{"compound": "KMgYN2", "space_group": "P-4m2", "system": "at 1 GPa", "method": "PBEsol", "mean electron effective mass [electron masses]": 0.33}
{"compound": "orthorhombic Fe5Ni", "space_group": "Cmmm", "system": "uniaxially strained by +0.5% along [100]", "method": "PBEsol", "net magnetic moment [μB per atom]": 1.92}
{"compound": "trigonal InCuS2", "space_group": "P3m1", "method": "PBEsol", "density [g/cm³]": 5.327, "mean distance to the nearest neighbour [Å]": 2.327, "lattice constant a [Å]": 3.751, "lattice constant c [Å]": 6.203, "mean distance from the In site to its 6 nearest neighbours [Å]": 2.655, "experiment": "InCuS2 (chalcopyrite, I-42d): density 4.75 g/cm³"}
{"compound": "brannerite cadmium metavanadate", "system": "+2% (010) biaxial strain", "method": "AM05", "hole mass (harmonic mean over directions) [m_e]": 1.194, "energy relative to the unstrained cell [meV/atom]": 3.580, "mean in-plane stress, positive in tension [GPa]": 2.192}
{"compound": "rhombohedral scandium orthoaluminate", "space_group": "R3c", "system": "+1.5% (0001) biaxial strain", "method": "PBEsol", "strain normal to the (0001) plane [%]": -1.152}
{"compound": "monoclinic GeC5Si2", "space_group": "Cm", "system": "uniaxially strained by -2% along [100]", "method": "r2SCAN", "energy relative to the unstrained cell [meV/atom]": 7.468, "uniaxial stress, positive in tension [GPa]": -12.65}
{"compound": "Ti5Ge3", "space_group": "P63/mcm", "system": "-2% biaxial strain in the (0001) plane", "method": "PBEsol", "strain normal to the (0001) plane [%]": 0.891}
{"compound": "Ge5SiN8", "space_group": "F-43m", "method": "SevenNet-0+D3(BJ) (machine-learned potential)", "Vickers hardness (empirical estimate) [GPa]": 21.10, "longitudinal speed of sound in a polycrystal [km/s]": 8.540, "transverse speed of sound in a polycrystal [km/s]": 4.779, "elastic Debye temperature [K]": 741.2}